With r2SCAN+rVV10 on rescaled r2SCAN geometries, we obtain for interstitial He in ZrSi2 in Cmcm (under 1 bar of He, if no compound forms) (remark: not checked against measurements) a log10 of the solubility in He atoms per host atom (100 °C) of -49.8, a log10 of the solubility in He atoms per host atom (400 °C) of -30.7 and a log10 of the solubility in He atoms per host atom (800 °C) of -21.9.